First-principles data

| Formula | Symmetry | System | Theory | Remark | Result |
|---|---|---|---|---|---|
| TaWSi4 (010) | Cmmm, orthorhombic | t_film = 8.0 Å | r2SCAN+SOC | doubtful: it includes the strain energy of another functional's geometry | specific surface energy 2.3 J m⁻² |
| SnSSe | Cm, monoclinic | isolated sheet, 1-layer | r2SCAN+rVV10 | doubtful | electron band mass 0.34 m_e |
| VSe | P63/mmc, hexagonal | - | WC | not the ground state | magnetic moment 1.0 μB per atom |
| rock-salt PbSe | Fm-3m | (110) surface, 6.6 Å film | r2SCAN+rVV10 | - | work function Φ 4.4 eV |